Simulation summary

CuAg₃ [No. 25] by hybrid DFT (HSE06) -> bulk modulus 94 GPa
Ni₄AgNb [No. 216] by HSEsol -> bulk modulus 230 GPa
RhZrMg [No. 129] by PET-OMat-S (machine-learned potential) -> bulk modulus 83 GPa
GaHg₂Ag [No. 160] by PET-MAD-S 1.6 (machine-learned potential) -> bulk modulus 50 GPa
Rb₄HClBr₂ [No. 10] by MACE-MPA-0 (machine-learned potential) -> bulk modulus 15 GPa
GaBP2 [P-4m2] by DFT (PBEsol) -> bulk modulus 117 GPa
GaScCO [No. 186] by DFT (PBEsol) -> bulk modulus 177 GPa
Y₂GaBP₄ [No. 6] by DFT (PBEsol) -> bulk modulus 83 GPa
ordered Hf₀.₂₅Ti₀.₂₅Zr₀.₅S₁.₅Se₀.₅ [No. 8] by MACE-MPA-0+D3(BJ) (machine-learned potential) -> bulk modulus 40 GPa
ordered BeMg₀.₅Cd₀.₅Se₂ [No. 82] by DFT (PBEsol) -> bulk modulus 63 GPa
In₂Ga₄P₃Bi₃ [No. 156] by PET-OMat-S (machine-learned potential) -> bulk modulus 43 GPa
SnKBr₃ [No. 161] by vdW-DF-cx -> bulk modulus 19 GPa
BiAg₃K₃P [No. 160] by SevenNet-0 (machine-learned potential) -> bulk modulus 16 GPa
Pt5Li [P4/mmm] by DFT (PBEsol) -> bulk modulus 143 GPa
IrKS₂ [No. 164] by DFT (PBEsol) -> bulk modulus 78 GPa
CdHg2Se3 [Cmc21] by DFT (PBEsol) -> bulk modulus 51 GPa
PtSnCa₂O₆ [No. 12] by PET-OMAD-S (machine-learned potential) -> bulk modulus 144 GPa
InZnY₂ [No. 123] by hybrid DFT (HSE06) -> bulk modulus 62 GPa
Ga2AlP2Sb [I-4m2] by DFT (PBEsol) -> bulk modulus 72 GPa
Cs2ThCl4Br2 [C2/m] by SevenNet-0+D3(BJ) (machine-learned potential) -> bulk modulus 13 GPa
BiCaBaBr [No. 166] by PET-OMat-S (machine-learned potential) -> bulk modulus 25 GPa
PdPtTi₄ [No. 123] by DFT (PBEsol) -> bulk modulus 166 GPa
Al₅NbTi₂ [No. 25] by MACE-MPA-0 (machine-learned potential) -> bulk modulus 136 GPa
PbSnCa₄Te₆ [No. 12] by DFT (LDA) -> bulk modulus 46 GPa
Rb₄HFBr₂ [No. 10] by DFT (PBEsol) -> bulk modulus 15 GPa
Mo₃Ta₂C₂N₃ [No. 187] by DFT (PBEsol) -> bulk modulus 360 GPa
ordered CoPSe₀.₇₅S₀.₂₅ [No. 146] by PBEsol+U -> bulk modulus 154 GPa
IrKSe₂ [No. 164] by MACE-MPA-0 (machine-learned potential) -> bulk modulus 54 GPa
BaSb₂O₆ [No. 55] by PET-OMat-S+D3(BJ) (machine-learned potential) -> bulk modulus 126 GPa
AlPdNiMg [No. 139] by DFT (PBEsol) -> bulk modulus 123 GPa
Ti₂HfS₃ [No. 190] by DFT (PBEsol) -> bulk modulus 157 GPa
InBi₂Te₂Se₂Cl [No. 8] by DFT (PBEsol) -> bulk modulus 23 GPa